{"formula": "gaseous Co(CO)2(NO)(SMe2)", "case": "name: dicarbonyl(dimethyl sulfide)(nitrosyl)cobalt", "xc": "ωB97M-V//ωB97X-D3(BJ)", "remark": "spin-contaminated", "Co 3d share of the extra electron's orbital in the fragmented anion [%]": 87, "Co 4s share of the extra electron's orbital in the fragmented anion [%]": 11, "root-mean-square radius of the extra electron's orbital in the fragmented anion [Å]": 1.0}